First-principles data

formula; case; method; remark; transition level above valence band of 4H-SiC (-2/-3) [eV]
C on Si's site near the interface of nitrided SiO2 on the polar faces of 4H-SiC; 1.1 Å into the 4H-SiC from interface 2, the C face, (000-1), of 4H-SiC against nitrided SiO2, at a site bonded to 2 C + 2 N; r²SCAN; "one site in one model; one charge is only metastable; the same calculation in HSE06 missed its lab check"; 3.49